Calculated properties

## an O vacancy with 2 N in place of 2 O beside it near the interface of amorphous SiO2 on amorphous InGaZnO4, 0.3 Å into the amorphous SiO2 from interface 1
DFT (r2SCAN) results
remark: one site in one model; one charge is only metastable; involves a charge at which two N have bonded as N2 or its anion; the defect moves or rebonds away from this site; includes a wider rearrangement of the stack; an unsure charge correction; the same calculation in HSE06 missed its lab check
transition level above valence band of amorphous InGaZnO4 (+6/+4): -0.01 eV
transition level above valence band of amorphous InGaZnO4 (+5/+4): -0.16 eV
transition level above valence band of amorphous InGaZnO4 (+3/+2): 2.30 eV

## substitutional C on an O site with added H near the amorphous Al2O3/amorphous InGaZnO4 interface, in the amorphous InGaZnO4, 0.1 Å away from interface 2
HISS results
remark: one site in one model; one charge is only metastable; the glass itself may hold the carrier; the passivant doesn't stay bonded at the defect; includes a wider rearrangement of the stack; an unsure charge correction; its depth differs with its charge; the same calculation in HSE06 missed its lab check
transition level above valence band of amorphous InGaZnO4 (+5/+4): 3.93 eV